Computed values

Task: estimate the rev-vdW-DF2 result for an antiparallel bilayer of Bi2Te3 sliding from AbCaB CbAcB to AbCaB AcBaC stacking (stacking written from the bottom layer up, anion sites capitalized) (remark: the same calculation in r2SCAN+rVV10 missed its lab check; sensitive to the choice of valence shells).
Answer: width of a shear domain wall (Frenkel-Kontorova model) 3.07 nm

Task: estimate the DFT-LDA result for an antiparallel bilayer of Bi2Se3 sliding from AbCaB CbAcB to AbCaB AcBaC stacking (stacking written from the bottom layer up, anion sites capitalized) (remark: the same calculation in r2SCAN+rVV10 missed its lab check).
Answer: width of a shear domain wall (Frenkel-Kontorova model) 3.01 nm